Computed values

| formula | space group | method | volume [Å³ per atom] |
|---|---|---|---|
| BaFe<sub>4</sub>O<sub>4</sub>(AsO<sub>4</sub>)<sub>2</sub> | R3m | r2SCAN+U | 13.0 |